Calculated properties

CsK2Sn2Br7 in Imm2 by r2SCAN+rVV10 → average Cs Bader charge 0.89 e, average K Bader charge 0.83 e, average Sn Bader charge 1.15 e, average Br Bader charge -0.69 e
Rb4Fe2O5 in C2/c by r2SCAN+U → average Rb Bader charge 0.83 e, average Fe Bader charge 1.68 e, average O Bader charge -1.34 e
Sn2Au7Cs4 in R-3m by r²SCAN → average Cs Bader charge 0.76 e, average Au Bader charge -0.53 e, average Sn Bader charge 0.32 e
C6H10Br2Cl2CuN8 in P21/c by r2SCAN+rVV10 → average Cu Bader charge 0.99 e, average C Bader charge 0.52 e, average N Bader charge -0.45 e, average H Bader charge 0.13 e, average Br Bader charge -0.58 e, average Cl Bader charge -0.28 e
Ni15Co2La2 in R-3m by r²SCAN → average La Bader charge 1.48 e, average Co Bader charge 0.18 e, average Ni Bader charge -0.22 e
Ca3Rh6Si5 in Pmmn by r²SCAN → average Ca Bader charge 1.40 e, average Rh Bader charge -1.04 e, average Si Bader charge 0.41 e
Ag2Ba4N in P21/m by r²SCAN → average Ba Bader charge 1.11 e, average Ag Bader charge -1.31 e, average N Bader charge -1.81 e
K2CdHfTe4 in P2/m by r2SCAN+rVV10 → average K Bader charge 0.78 e, average Cd Bader charge 0.71 e, average Hf Bader charge 1.91 e, average Te Bader charge -1.05 e
Al3YCaO7 in Cmm2 by r²SCAN → average Ca Bader charge 1.65 e, average Y Bader charge 2.30 e, average Al Bader charge 2.55 e, average O Bader charge -1.66 e
Fe9HfY2 in R-3m by r²SCAN → average Y Bader charge 1.42 e, average Hf Bader charge 1.51 e, average Fe Bader charge -0.48 e
Co4Fe3Mn in Im-3m by r²SCAN → average Mn Bader charge 0.46 e, average Fe Bader charge 0.27 e, average Co Bader charge -0.31 e
Sc3Mg2In in P4/mmm by r²SCAN → average Sc Bader charge 1.08 e, average Mg Bader charge -0.67 e, average In Bader charge -1.90 e